PBEsol run on LaPtAsO6 (P312, #149) finished: mean atomic volume = 13 Å^3/atom